According to VASP (mBJ), 7-micron-thick 4H-SiC at a doping level of 1e16/cm³ (remark: an upper limit) has a log₁₀ J_tun at breakdown of -20 A/cm².

At the Quantum ESPRESSO (PBE) level, 10 µm of 4H-C, doped to 1e16 cm⁻³ (remark: an upper limit) shows a log₁₀ J_tun at breakdown of -20 A/cm².